Within r2SCAN+rVV10, a freestanding ZrO₂ membrane with (111) faces and 2 cation layers, derived from the monoclinic P21/c polymorph (F substituted for O at 2 F per O, 4 O replaced per 49 Å² on each face) (remark: not checked against measurements) is found to have a σ_surf along the 7.33 Å cell vector (tension-positive convention) of -1.52 N/m, an in-plane surface stress normal to the 7.33 Å lattice vector (positive = tensile) of 0.42 N/m and an absolute value of the shear surface stress τxy with x parallel to the 7.33 Å lattice vector of 0.84 N/m.